Simulation summary

| compound | case | functional | remark | gallium-71 quadrupolar coupling C_Q [MHz] |
|---|---|---|---|---|
| a-InGaZnO4 (cooling rate 270 K/ps) | Ga atom (bonded to 4 O; 3.54 Å from the defect) at an O vacancy holding one H (charge -1; as H on metal; the missing O was bonded to 2 In and 1 Ga; nearest metals Ga at 1.6 Å, In at 2.1 Å, In at 2.7 Å, Ga at 3.5 Å and Ga at 3.6 Å) | HSE06 on r2SCAN geometries | such values missed their lab check; a learned potential made the glass; it may ionize in a larger cell; metals trap two of the electrons, and in HSE06 such forms are almost never as stable as charge +1; the sign means little, as η is near 1 | 16.0 |